Calculated properties

Q: What does r2SCAN give for Hf incorporated on the Sc sublattice (site 2 of 2) in Sc6GeSe2S3 (C2/m) (1 in 18)?
A: The N(E) within ~0.4 eV of E_F is 0.438 states/eV per atom.

Q: What does HSE06 give for Al incorporated on the Co sublattice (site 1 of 3) in RhCo7 (P-6m2) (1 in 21)?
A: The N(E) within ~0.4 eV of E_F is 0.363 states/eV per atom, the spin polarization around the Fermi energy is -37.85 %, the total magnetic moment per cell is 42.49 μ_B and the maximum spin magnetic moment on a single atom is 2.183 μ_B.

Task: estimate the rev-vdW-DF2 result for a neutral Hf vacancy in Hf2RuGe2 (P4/mbm) (30-atom cell).
Answer: N(E) within ~0.4 eV of E_F 0.484 states/eV per atom

Task: estimate the HSE06 result for La6CO5 (C2/m).
Answer: N(E) within ~0.4 eV of E_F 0.289 states/eV per atom